Computed values

tetragonal Cr1 O6 Ta1 Ti1 in P4$_2$nm, no. 102, gap: HSE06, wavelength: 193, thickness: 500
functional: r²SCAN with independent particles and HSE06's gap
absorption coefficient at 193 nm: 77.08 per μm
photovoltaic efficiency limit for an absorber thickness of 500 nm: 0.3 %
high-frequency dielectric constant ε$_∞$ in the independent-particle approximation: 5.16
Abbe no.: 21.9